DFT results

* Sc2PtB6 [Pbam, orthorhombic]: r2SCAN reflectance (λ = 450 nm) 43 %, reflectance (λ = 550 nm) 44 %, reflectance (λ = 633 nm) 42 %, reflectance (λ = 650 nm) 42 %
* CuGa5 [P21/m]: r2SCAN reflectance (λ = 450 nm) 76 %, reflectance (λ = 550 nm) 73 %, reflectance (λ = 633 nm) 70 %, reflectance (λ = 650 nm) 70 %
* CuAu5 [P-62m]: r2SCAN reflectance (λ = 450 nm) 53 %, reflectance (λ = 550 nm) 62 %, reflectance (λ = 633 nm) 66 %, reflectance (λ = 650 nm) 69 %
* Pd6PtCu [P4/mmm]: r2SCAN reflectance (λ = 450 nm) 66 %, reflectance (λ = 550 nm) 70 %, reflectance (λ = 633 nm) 73 %, reflectance (λ = 650 nm) 74 %
* La2GeN [Cmcm, orthorhombic]: r2SCAN reflectance (λ = 450 nm) 35 %, reflectance (λ = 550 nm) 35 %, reflectance (λ = 633 nm) 39 %, reflectance (λ = 650 nm) 38 %
* ScPd6Sn [P4/mmm, tetragonal]: r2SCAN reflectance (λ = 450 nm) 62 %, reflectance (λ = 550 nm) 57 %, reflectance (λ = 633 nm) 58 %, reflectance (λ = 650 nm) 59 %
* NbCo2B4 [Immm, orthorhombic]: r2SCAN reflectance (λ = 450 nm) 48 %, reflectance (λ = 550 nm) 53 %, reflectance (λ = 633 nm) 57 %, reflectance (λ = 650 nm) 57 %
* Y5ScIr6 [Cmmm]: r2SCAN reflectance (λ = 450 nm) 31 %, reflectance (λ = 550 nm) 53 %, reflectance (λ = 633 nm) 67 %, reflectance (λ = 650 nm) 67 %
* Sc2GeAs [R-3m, rhombohedral]: r2SCAN reflectance (λ = 450 nm) 41 %, reflectance (λ = 550 nm) 37 %, reflectance (λ = 633 nm) 42 %, reflectance (λ = 650 nm) 45 %
* VWMoRu [F-43m, cubic]: r2SCAN reflectance (λ = 450 nm) 62 %, reflectance (λ = 550 nm) 62 %, reflectance (λ = 633 nm) 60 %, reflectance (λ = 650 nm) 59 %
* PdCuAuGa [Pmmm, orthorhombic]: r2SCAN reflectance (λ = 450 nm) 51 %, reflectance (λ = 550 nm) 56 %, reflectance (λ = 633 nm) 56 %, reflectance (λ = 650 nm) 56 %
* AuGe3Te4 [Imm2]: r2SCAN+rVV10 reflectance (λ = 450 nm) 75 %, reflectance (λ = 550 nm) 75 %, reflectance (λ = 633 nm) 76 %, reflectance (λ = 650 nm) 76 %
* Hf3Co2Ir [Cmmm]: r2SCAN reflectance (λ = 450 nm) 47 %, reflectance (λ = 550 nm) 42 %, reflectance (λ = 633 nm) 43 %, reflectance (λ = 650 nm) 43 %
* ordered Hg0.5Cd0.5Po [R3m, rhombohedral]: r2SCAN+rVV10 reflectance (λ = 450 nm) 32 %, reflectance (λ = 550 nm) 37 %, reflectance (λ = 633 nm) 40 %, reflectance (λ = 650 nm) 40 %
* Sc2IrSi2 [C2/m, monoclinic]: r2SCAN reflectance (λ = 450 nm) 45 %, reflectance (λ = 550 nm) 44 %, reflectance (λ = 633 nm) 46 %, reflectance (λ = 650 nm) 45 %
* Pt3AuZn8 [I4/mmm, tetragonal]: r2SCAN reflectance (λ = 450 nm) 68 %, reflectance (λ = 550 nm) 75 %, reflectance (λ = 633 nm) 80 %, reflectance (λ = 650 nm) 81 %
* ordered LaSb0.8As0.2 [I4/mmm, tetragonal]: r2SCAN+rVV10 reflectance (λ = 450 nm) 37 %, reflectance (λ = 550 nm) 36 %, reflectance (λ = 633 nm) 34 %, reflectance (λ = 650 nm) 35 %
* MoTe2 [C2/m]: r2SCAN+rVV10 reflectance (λ = 450 nm) 44 %, reflectance (λ = 550 nm) 43 %, reflectance (λ = 633 nm) 40 %, reflectance (λ = 650 nm) 40 %
* La2AgSe [Cmcm, orthorhombic]: r2SCAN+rVV10 reflectance (λ = 450 nm) 34 %, reflectance (λ = 550 nm) 36 %, reflectance (λ = 633 nm) 45 %, reflectance (λ = 650 nm) 48 %
* La4BiPS2 [P2/m, monoclinic]: r2SCAN+rVV10 reflectance (λ = 450 nm) 30 %, reflectance (λ = 550 nm) 28 %, reflectance (λ = 633 nm) 24 %, reflectance (λ = 650 nm) 23 %
* Au6Zn8Ge [R-3, rhombohedral]: r2SCAN reflectance (λ = 450 nm) 67 %, reflectance (λ = 550 nm) 67 %, reflectance (λ = 633 nm) 71 %, reflectance (λ = 650 nm) 71 %
* Sc5TiCu6 [Immm]: r2SCAN reflectance (λ = 450 nm) 34 %, reflectance (λ = 550 nm) 39 %, reflectance (λ = 633 nm) 48 %, reflectance (λ = 650 nm) 50 %
* Y2PdZn5 [Cmcm, orthorhombic]: r2SCAN reflectance (λ = 450 nm) 50 %, reflectance (λ = 550 nm) 69 %, reflectance (λ = 633 nm) 75 %, reflectance (λ = 650 nm) 75 %
* Mg6GaSi [Amm2, orthorhombic]: r2SCAN reflectance (λ = 450 nm) 77 %, reflectance (λ = 550 nm) 72 %, reflectance (λ = 633 nm) 68 %, reflectance (λ = 650 nm) 69 %